Task: estimate the HSE06-D3(BJ)//r2SCAN+rVV10 result for the reaction [C4H7O2]* + Ru(EtCp)2 → EtCp* + [C4H7O2]Ru(EtCp) (Ru(EtCp)2 = bis(ethylcyclopentadienyl)ruthenium) at a full inhibitor layer of butanoic acid (bound by nPrCOOH + OH* → C4H7O2* + H2O; 0.7 per nm²) on methyl-terminated amorphous SiO2 with residual OH (2.8 Si-CH3 and 1.4 OH per nm²), a model of SiOCH (in-plane cell area 1.45 nm²) (remark: not checked against measurements; a higher saddle may lie on the way; from a constrained structure, not a true saddle; one patch of a glass that a learned potential made; the slab may have a lower form).
Answer: energy of the transition state with respect to the separated reactants 2.46 eV and transition-state energy relative to the adsorbed state 3.23 eV

Task: estimate the ωB97M-V//r2SCAN+rVV10 result for the reaction C11H19O2* + H2 → Hthd + H* at a full inhibitor layer of 2,2,6,6-tetramethyl-3,5-heptanedione (enol) (bound by Hthd + NH2* → C11H19O2* + NH3; 1.7 per nm²) on amorphous Si3N4 surface with 4.3 NH2 nm⁻² and 4.3 NH nm⁻² (in-plane cell area 1.16 nm²) (remark: r2SCAN+rVV10 missed its lab check on layers' densities and losses; crowded by its periodic images; its edge-sharing tetrahedra may be unusually reactive; one patch of a glass that a learned potential made; the slab has a lower form).
Answer: energy of the transition state with respect to the separated reactants 2.01 eV and maximum barrier from a local minimum on the reaction path 1.91 eV

Task: estimate the rev-vdW-DF2//r2SCAN+rVV10 result for the reaction Ru(chd)(CO)3 → Ru(chd)(CO)3* (between the inhibitors; Ru(chd)(CO)3 = tricarbonyl(1,3-cyclohexadiene)ruthenium) at a full inhibitor layer of trimethoxy(propyl)silane (bound by Si(nPr)(OMe)3 → SiC6H15O3* + ½ H2; 1.9 per nm²) on bare Ru(0001) surface (in-plane cell area 1.57 nm²) (remark: not checked against measurements; the inhibitors move aside, over an unknown barrier; the top may be a constrained point on the way into the layer).
Answer: energy of the transition state with respect to the separated reactants 0.93 eV and transition-state energy relative to the adsorbed state 1.51 eV

Q: What does optB88-vdW//r2SCAN+rVV10 give for the reaction MoCl5 → MoCl4* + Cl* at a full inhibitor layer of 1,2,4-triazole (bound by triazole → C2H3N3*; 2.7 per nm²), less one molecule per cell, on bare W(110) surface (in-plane cell area 1.48 nm²) (remark: not checked against measurements)?
A: The energy of the transition state with respect to the separated reactants is -5.94 eV, the transition-state energy relative to the adsorbed state is 0.18 eV, the TS energy on the inhibited surface relative to that on the uninhibited surface, each at its best site is 0.06 eV and the ΔE, separated reactants → adsorbed products is -5.98 eV.

Q: What does rev-vdW-DF2//r2SCAN+rVV10 give for the reaction O-H* + MoO2Cl2 → O-MoO2Cl* + HCl at a full inhibitor layer of tris(dimethylamino)(methyl)silane (bound by SiMe(NMe2)3 + H* → SiC5H15N2* + C2H7N; 1.8 per nm²), less one molecule per cell, on OH-terminated amorphous Al2O3 (7.2 OH nm⁻²) (in-plane cell area 1.11 nm²) (remark: not checked against measurements; one patch of a glass that a learned potential made; other bonds change too; the slab has a lower form)?
A: The energy of the transition state with respect to the separated reactants is -0.85 eV, the transition-state energy relative to the adsorbed state is 0.38 eV, the ΔE, separated reactants → adsorbed products is -1.41 eV and the reaction energy from the separated reactants to the separated products is -0.70 eV.